Calculated properties

[RPBE//rev-vdW-DF2] Al(C2H5)3F* → Al(C2H5)3* + F* on Al/Ir-terminated IrAl(110) (remark: a bond is so stretched that an adsorbate may be little more than its pieces): forward activation barrier from the adsorbed reactant = 1.15 eV
[rev-vdW-DF2] reaction Mo(Cp)* → Mo* + (Cp)* on Si-terminated tetragonal MoSi2(112) (remark: this method missed its lab check; a much lower path may exist): forward activation barrier from the adsorbed reactant = 2.95 eV
[r2SCAN+rVV10//rev-vdW-DF2] cyclo[C(CHCH3)CHCHCHCHCH]* → cyclo[C(CHCH2)CHCHCHCHCH]* + H* on Mo(111) (remark: the same calculation in rev-vdW-DF2 missed its lab check): forward activation barrier from the adsorbed reactant = 0.42 eV
[rev-vdW-DF2] Ni(CH2CHCH2)_ad → Ni(CH2CHCH)_ad + H_ad on δ-Ni2Si (100) (Ni-terminated, axes b < a < c) (remark: this method missed its lab check): forward activation barrier from the adsorbed reactant = 0.77 eV
[optB88-vdW//rev-vdW-DF2] dissociation of adsorbed C2H6 into 2 adsorbed CH3 on Si-terminated IrSi(011) (lattice parameters b < a < c) (remark: the same calculation in rev-vdW-DF2 missed its lab check): forward activation barrier from the adsorbed reactant = 2.19 eV, Ea,app (from the gas-phase reactant) = 1.88 eV
[rev-vdW-DF2] reaction C2H2* → 2 CH* on Si-terminated C49-TiSi2(021) (axes a < c < b) (remark: this method missed its lab check): forward activation barrier from the adsorbed reactant = 0.68 eV, Ea,app (from the gas-phase reactant) = -1.73 eV
[rev-vdW-DF2] the reaction H2O* → OH* + H* on Si-terminated PtSi(011) (axes b < a < c) (remark: this method missed its lab check): forward activation barrier from the adsorbed reactant = 0.30 eV, Ea,app (from the gas-phase reactant) = -0.24 eV
[optB88-vdW//rev-vdW-DF2] BBB(a) → B2(a) + B(a) on the Ir(111) facet (remark: the same calculation in rev-vdW-DF2 missed its lab check): forward activation barrier from the adsorbed reactant = 0.66 eV
[r2SCAN+rVV10//rev-vdW-DF2] reaction Al(N(CH3)2)(CH3)* → Al(CH3)* + N(CH3)2* on W(110) (remark: the same calculation in rev-vdW-DF2 missed its lab check): forward activation barrier from the adsorbed reactant = 0.31 eV
[optB88-vdW//rev-vdW-DF2] scission of surface-bound AlH(CH3)Cl into surface-bound AlHCl and CH3 on the Al/Ni termination of NiAl(110) (remark: the same calculation in rev-vdW-DF2 missed its lab check): forward activation barrier from the adsorbed reactant = 0.79 eV, Ea,app (from the gas-phase reactant) = -1.08 eV
[RPBE//rev-vdW-DF2] reaction cyclo[C(CHC)CHCHCHCH]* → CHCHCHC(CH)CHC* on Ru(0001) precovered with 2.0 CN per nm², A = 1.02 nm²: forward activation barrier from the adsorbed reactant = 1.09 eV, reverse activation barrier from the adsorbed product = 0.47 eV, change in transition-state energy from the clean surface, with both energies relative to the gas = 0.11 eV
[RPBE//rev-vdW-DF2] SiH3N(CH3)2* → SiH2N(CH3)2* + H* on Co/Si-terminated CoSi(100) (remark: it probably has a faster way to split): forward activation barrier from the adsorbed reactant = 0.08 eV, Ea,app (from the gas-phase reactant) = -0.73 eV
[r2SCAN+rVV10//rev-vdW-DF2] CH2NH* → CH2* + NH* on TaN(10-11) (ε phase, N-term.) (remark: the same calculation in rev-vdW-DF2 missed its lab check): forward activation barrier from the adsorbed reactant = 1.47 eV, Ea,app (from the gas-phase reactant) = -2.19 eV
[rev-vdW-DF2] reaction Ni(Me-amd)* → Ni* + Me-amd* on Si-terminated NiSi2(111), Me-amd: N,N'-dimethylacetamidinate (remark: this method missed its lab check; a much lower path may exist): forward activation barrier from the adsorbed reactant = 1.28 eV
[optB88-vdW//rev-vdW-DF2] reaction Pt(MeCp)(CH3)* → Pt(CH3)* + (MeCp)* on Pt(111) (remark: the same calculation in rev-vdW-DF2 missed its lab check): forward activation barrier from the adsorbed reactant = 0.52 eV
[r2SCAN+rVV10//rev-vdW-DF2] the reaction Ru(Me-amd)2(CO)* → Ru(Me-amd)2* + CO* on Al-terminated RuAl(100), Me-amd: N,N'-dimethylacetamidinate (remark: the same calculation in rev-vdW-DF2 missed its lab check): forward activation barrier from the adsorbed reactant = 2.06 eV
[optB88-vdW//rev-vdW-DF2] CH3NH2(a) → CH2NH2(a) + H(a) on the Cu(111) facet (remark: the same calculation in rev-vdW-DF2 missed its lab check): forward activation barrier from the adsorbed reactant = 1.54 eV, Ea,app (from the gas-phase reactant) = 0.68 eV
[rev-vdW-DF2] the reaction RhCl(PF3)* → RhCl* + PF3* on Rh(111) precovered with 4.0 I per nm², 1.01 nm² cell (remark: this method missed its lab check on clean surfaces' barriers; the barrier may be too high, as the path starts above the reactants' lowest state): forward activation barrier from the adsorbed reactant = 1.11 eV, transition-state energy relative to the separately adsorbed products = 1.28 eV, change in transition-state energy from the clean surface, with both energies relative to the gas = 0.95 eV
[optB88-vdW//rev-vdW-DF2] reaction Al(CH3CH(CH2)CH3)2(dmap)* → Al(CH3CH(CH2)CH3)(dmap)* + CH3CH(CH2)CH3* on Al-terminated θ-CuAl2(001), dmap: 1-dimethylamino-2-propoxide (remark: the same calculation in rev-vdW-DF2 missed its lab check): forward activation barrier from the adsorbed reactant = 0.95 eV, Ea,app (from the gas-phase reactant) = -1.02 eV
[r2SCAN+rVV10//rev-vdW-DF2] SiFI3(ads) → SiFI2(ads) + I(ads) on Si-terminated CoSi2(111) (remark: the same calculation in rev-vdW-DF2 missed its lab check): forward activation barrier from the adsorbed reactant = 0.63 eV, Ea,app (from the gas-phase reactant) = -0.03 eV
[RPBE//rev-vdW-DF2] the reaction SiHI* → SiI* + H* on Si-terminated TiSi(210) (axes b < c < a): forward activation barrier from the adsorbed reactant = 0.44 eV
[optB88-vdW//rev-vdW-DF2] H–P bond cleavage in adsorbed PH, leaving H* and P*, on Mo3Si(110) with Si termination (remark: the same calculation in rev-vdW-DF2 missed its lab check): forward activation barrier from the adsorbed reactant = 0.20 eV
[r2SCAN+rVV10//rev-vdW-DF2] scission of surface-bound Ti(NH2)(HI)I2 into surface-bound Ti(NH2)I2 and HI on the N/Ti termination of TiN(100) (remark: the same calculation in rev-vdW-DF2 missed its lab check; a bond is so stretched that an adsorbate may be little more than its pieces; the path may not begin at the reactant's pose; the top lies below the separated reactants or products): forward activation barrier from the adsorbed reactant = 0.17 eV
[optB88-vdW//rev-vdW-DF2] reaction Ru(Me-amd)2(CO)* → Ru(Me-amd)(CO)* + Me-amd* on Ru/Si-terminated CsCl-type RuSi(110), Me-amd: N,N'-dimethylacetamidinate (remark: the same calculation in rev-vdW-DF2 missed its lab check): forward activation barrier from the adsorbed reactant = 0.55 eV